Calculated properties

Calculations on the reaction Si2H6* → 2 SiH3* on Ru(0001) precovered with 11.8 Si per nm² (1.02 nm² cell) with rev-vdW-DF2 (remark: this method missed its lab check on clean surfaces' barriers; the surface itself rearranges; the layer rearranges into a lower form than its reference; the layer has a lower arrangement that the search missed; a lower path, on which other bonds change too, may exist) yield a reverse reaction barrier with respect to separately adsorbed products of 2.40 eV.